Simulation summary

CuAu-ordered Ga2SbAs, biaxially strained by +1.5% in the (100) plane
functional: PW91
remark: without LO-TO splitting
highest Γ-point phonon frequency: 230 1/cm

Al2GaNAs2 (P3m1)
functional: PET-MAD-S 1.6 (machine-learned potential)
remark: without LO-TO splitting
highest Γ-point phonon frequency: 588 1/cm

WSiC2 (P3m1)
functional: MACE-MPA-0 (machine-learned potential)
remark: without LO-TO splitting
highest Γ-point phonon frequency: 732 1/cm

Zr2Ni (I4/mcm), at 4 GPa
functional: EAM (force field)
remark: without LO-TO splitting
highest Γ-point phonon frequency: 278 1/cm